We ran HSE06 hybrid DFT on S<sub>C</sub>-O<sub>C</sub> in C (Fd-3m) (charge +1, spin 1/2, about Cs symmetry, nucleus: C with 4 C at 1.50 to 1.56 Å, 1.5 Å from the atom with the most spin) and found that its isotropic ¹³C hyperfine coupling constant is -18.3 MHz, its dipolar ¹³C hyperfine coupling constant T (A∥ = a<sub>iso</sub> + 2T) is 0.77 MHz, its ∫(ρ↑ − ρ↓) dV over the atom's Voronoi cell is -0.008 electrons, its PAW-sphere s spin population of the atom is -0.003 electrons and its p-orbital spin population in the atom's PAW sphere is -0.016 electrons.
We ran PBEsol on HSE06 geometries on Ti<sub>Si</sub>-Mg<sub>Si</sub> in 4H-SiC (4H polytype, charge -1, spin 1/2, on the quasi-cubic site of Si and the quasi-cubic site of Si, about C1 symmetry, nucleus: C with 3 Si at 1.81 to 1.82 Å and 1 Mg at 2.07 Å, 3.47 Å from the atom with the most spin) and found that its isotropic ¹³C hyperfine coupling constant is 3.35 MHz, its dipolar ¹³C hyperfine coupling constant T (A∥ = a<sub>iso</sub> + 2T) is 5.62 MHz and its ∫(ρ↑ − ρ↓) dV over the atom's Voronoi cell is 0.056 electrons.